Simulation summary

near-interface H interstitial at HfO2 on GaAs(110), 1.9 Å into the GaAs from interface 2, the lower (110) face of GaAs against HfO2, bonded to 1 As + 1 Ga at charge +1, bonded to 1 Ga at charge -1 / HSE (remark: one site in one model; a metastable level; its depth differs with its charge; this method missed its lab check; includes rebonding) / ε_vert(+1→0) − E_VBM(GaAs) 1.68 eV / reorganization energy in the final charge state, q = +1 → 0 0.64 eV / ε_vert(0→+1) − E_VBM(GaAs) -0.07 eV / reorganization energy in the final charge state, q = 0 → +1 1.11 eV / ΔQ = (Σ m_i ΔR_i²)^½ between charge states +1 and 0 10.7 amu^½ Å